DFT results

formula; system; functional; remark; ⁷¹Ga quadrupole coupling C_Q (eQV_zz/h) [MHz]
amorphous InGaZnO4 of low density (5.53 g/cm³); "Ga atom (bonded to 4 O; to 5 O without the defect; 3.59 Å from the defect) at interstitial H (charge -1; as H on metal; nearest metals In at 1.9 Å, In at 2.3 Å, Ga at 3.2 Å, In at 3.2 Å and In at 3.3 Å)"; LAK on r2SCAN geometries; "such values missed their lab check; a learned potential made the glass; usually not the lowest form at this charge"; 17.1